First-principles data

crystal & case & method & remark & adsorption energy E$_{ads}$ (negative = bound) [eV] & shift in adsorption energy vs. the clean surface (positive if weaker) [eV] \\
\hline
CH3 adsorbed on Al-terminated Al3Ti(110) precovered with 3.6 N(CH3)2 per nm² & 1.4 nm² cell & r2SCAN+rVV10//rev-vdW-DF2 & the same calculation in rev-vdW-DF2 missed its lab check on clean surfaces & -1.87 & -0.11 \\
NiCl$_{2}$ on the Ni/Si-terminated (111) surface of NiSi at an initial CH$_{3}$ coverage of 5.2 nm⁻² & supercell area of 1.16 nm² & optB88-vdW//rev-vdW-DF2 & the same calculation in rev-vdW-DF2 missed its lab check on clean surfaces; the layer rearranges into a higher form than its reference, and a lower one may exist; it may split as it lands & -3.12 & 0.91 \\